Calculated properties

1. gas-phase ligand exchange Ir(acac)(CO)2 + Al(C2H5)3 → Ir(C2H5)(CO)2 + Al(C2H5)2(acac), acac: acetylacetonate: PBE0-D3(BJ)//ωB97X-D3(BJ) (remark: not checked against measurements) H(TS) − H(separated reactants) at 298 K on the singlet (S = 0) surface -12.6 kJ mol⁻¹
2. Al3 Zr4 in P6/mmm, interstitial Zr (Zrᵢ), in an open site, not as a dumbbell, lowest such form found: PBEsol + dilute-defect thermodynamics (remark: not checked against measurements) Arrhenius formation energy at 300 °C at exact stoichiometry 4.76 eV, effective defect formation energy E_f,eff from the local Arrhenius slope of concentration at 300 °C, off-stoichiometric with 0.2 at.% excess Al 5.37 eV, effective defect formation energy E_f,eff from the local Arrhenius slope of concentration at 300 °C, off-stoichiometric with 0.2 at.% excess Zr 4.16 eV
3. vapor-phase elimination of atomic Cl from RhF₂Cl to give RhF₂: r2SCAN-D4//ωB97X-D3(BJ) (remark: not checked against measurements) bond dissociation energy at 0 K 2.56 eV
4. a-InGaZnO (In:Ga:Zn = 5:1:6), Zn atom (bonded to 5 O; 2.47 Å from the defect) at an O vacancy holding two H (charge +2; as one H on metal and a hydroxyl; the missing O was bonded to 2 In and 1 Ga; nearest metals Ga at 1.7 Å, In at 2.1 Å, Zn at 3.2 Å, In at 3.3 Å and Zn at 3.4 Å): LAK on r2SCAN geometries (remark: such values missed their lab check; a learned potential made the glass) ⁶⁷Zn C_Q -22.2 MHz
5. amorphous In-Zn oxide (In:Zn = 1:3), O atom (bonded to 4 Zn; 3.37 Å from the defect) at an O vacancy (charge +2; the missing O was bonded to 1 In and 3 Zn; nearest metals In at 2.1 Å, Zn at 2.3 Å, Zn at 2.7 Å, Zn at 3.1 Å and Zn at 3.2 Å): HSE06 on r2SCAN geometries (remark: such values missed their lab check; a learned potential made the glass) ¹⁷O QCC (C_Q) 2.04 MHz
6. dissociative (e,2e) reaction of gas-phase V(O)H leading to neutral VH and the O⁺ ion: B2GP-PLYP-D3(BJ)//ωB97X-D3(BJ) (remark: not checked against measurements) thermochemical threshold Eth(0 K) 20.19 eV
7. Ir(111)-(2×2)-O (θ = 1/4, fcc sites), C atom (in C6H15O3Si; bonded to 3 H and C; 2.7 Å above the adsorbate-free surface's top heavy atom) of reacted Si(OEt)4 (split into C6H15O3Si (on Ir and O) and C2H5O (on Ir)), coverage 0.98 per nm²: r2SCAN ΔSCF on r2SCAN+rVV10 geometries (remark: its lab check passed, but had no case like this; other products may be lower) C 1s core-level binding energy relative to EF (calibrated against one experimental peak) 284.16 eV
8. Ge4 La3 Li4 in Immm, r2SCAN structure, axes a < b < c: HSE06 specific Sharvin conductance, (111) plane 0.244 ×10¹⁵ S/m²
9. interstitial O near the a-Al₂O₃/a-InGa₃Zn₂O₈ interface, 1.2 Å into the amorphous Al2O3 from interface 2, bonded to 1 Ga + 1 O + 1 Zn at charge +2, bonded to 2 Al + 1 Zn at charge -2: HISS (remark: one site in one model; shallow levels aren't counted; includes a wider rearrangement of the stack; its depth differs with its charge) thermodynamically stable charge state with EF at the valence band maximum of amorphous InGa₃Zn₂O₈ 2 e, q at EF = E_CBM of amorphous InGa₃Zn₂O₈ -2 e
10. zinc-blende InP in F-43m, O on P's site next to P on In's site, in its lowest form at each charge: r2SCAN Ω_rel for q = +1 with EF at the valence-band maximum -26.1 Å³, relaxation volume in charge state +1 with the Fermi level at the conduction band minimum -12.4 Å³, dE_f/dε_∥ ((001) biaxial strain, tension positive, charge state +1, EF = E_VBM) 101 meV/%, lowest slope of formation energy vs. tensile strain among defect orientations, uniaxial stress along [110], charge +1, Fermi level at the valence band maximum -16 meV/%, formation energy change per unit tensile strain under [110] uniaxial stress, highest value over orientations, q = +1, EF at the valence band maximum 116 meV/%
11. AlMe2F adsorbed on α-cristobalite SiO2(101) with 4.9 single silanols per nm², coverage 0.61 per nm², intact: rev-vdW-DF2//r2SCAN+rVV10 (remark: the same calculation in r2SCAN+rVV10 missed its lab check; counts from the monomer, though the vapour can be largely dimers) adsorption energy (negative if bound) -1.40 eV
12. (La, Nb)-codoped t-ZrO₂ (P42/nmc) with dopants on 12.5% and 12.5% of cation sites, respectively, stress-free, one quasi-random Zr24La4Nb4O64 cell: HSE06 on r2SCAN+rVV10 geometries (remark: not checked against measurements; the polar phase is strongly distorted) shift of the highest occupied level from its position in the polar Pca2_1 phase, using anion alignment -0.04 eV, ΔE_CBM vs polar Pca21 phase (anion alignment) -0.01 eV
13. AlN(10-10), with one F on each top Al and one H on each top N, after adsorbing 2.2 HF per nm², removal of one surface atom as AlF3(g), 0.93 nm² cell: RPBE//r2SCAN+rVV10 (remark: not checked against measurements; a rebuilt layer, which a real surface needn't reach; an upper bound) ΔE_rem (minimum over sites found, any ligands supplied by the surface) 3.26 eV
14. hydrogenated amorphous silicon, with 10% H (modelled as H12Si108), one N2 molecule, at one cell's lowest site, centred 2.22 Å from the nearest atom of the undisturbed glass, closest contact N to H 2.42 Å: r2SCAN on r2SCAN+rVV10 geometries (remark: not checked against measurements; a learned potential made the glass; for the intact gas, which may also react with the glass) binding energy of the dissolved species in the host (free gas as zero, negative if bound) 0.41 eV
15. a-InGaZnO (In:Ga:Zn = 3:1:1), In atom (bonded to 5 O; to 6 O without the defect; 2.47 Å from the defect) at an O vacancy holding one H (charge +1; as H on metal; the missing O was bonded to 2 In, 1 Ga and 1 Zn; nearest metals Ga at 1.9 Å, In at 2.4 Å, In at 2.5 Å, Zn at 2.6 Å and In at 3.4 Å): r2SCAN (remark: such values missed their lab check, which had only other elements; a learned potential made the glass) C_Q(¹¹⁵In) 138 MHz, quadrupole asymmetry parameter η 0.57
16. the reaction CH3NH2* → CH2NH2* + H* on Ni/Si-terminated NiSi(010) (axes b < a < c): r2SCAN+rVV10//rev-vdW-DF2 (remark: not checked against measurements) energy of reaction with all species adsorbed separately -0.59 eV